O4SiSn in P21 by PBEsol -> electron effective mass m* 0.53 m_0
As2Si3O9 in P63/m, sheet, 1 layer by LDA -> electron effective mass m* 8.70 m_0
anti-Ruddlesden-Popper Ca4OSb2 in I4/mmm by LDA -> electron effective mass m* 0.18 m_0
Ge3N8SiSn2 in Pm by PBE -> electron effective mass m* 0.21 m_0